Simulation summary

When the band of the antisymmetric Mo-O stretch of O bonded to Mo (one mode per cell) at the reacting site after the step O-H* + MoO2Cl2 → O-MoO2Cl* + HCl on Si(100)-(2×1), with one OH and one H on each dimer, and every OH on the same side of the row (1.2 nm² cell) is calculated with rev-vdW-DF2 (remark: not checked against measurements; the product may have lower forms), the infrared band strength per cell for out-of-plane polarisation is 47 km/mol.
We ran r2SCAN+rVV10 on the band of the O-H stretch of OH bonded to Si (one mode per cell) at the reacting site after the step O-H* + Mo(NtBu)2(NMe2)2 → O-Mo(NtBu)2(NMe2)* + HNMe2 on α-cristobalite SiO2(101) slab bearing 4.9 single silanols (≡Si-OH) per square nanometer of surface (A_cell = 1.6 nm²) (remark: not checked against measurements; the product may have lower forms) and found that its infrared band strength per cell for out-of-plane polarisation is 6.8 km/mol.